Computed values

a Ga dangling bond (backed by three N) with added S near the interface of SiO2 on the polar faces of GaN, 0.7 Å into the GaN from interface 1, the Ga face, (0001), of GaN against SiO2 | HISS (remark: one site in one model; a metastable level in HSE06; a lower structure may be missing; the passivant also bonds to other atoms; the same calculation in HSE06 missed its lab check) | thermodynamic charge transition level ε(+2/+1) referenced to the GaN valence band maximum: 0.19 eV | thermodynamic charge transition level ε(+1/0) referenced to the GaN valence band maximum: 2.60 eV | thermodynamic charge transition level ε(0/-1) referenced to the GaN valence band maximum: 2.17 eV
gaseous CrO2H(NMe2), name: (dimethylamido)hydridodioxochromium | CCSD(T)//ωB97X-D3(BJ) (remark: not checked against measurements) | anion VDE: 2.84 eV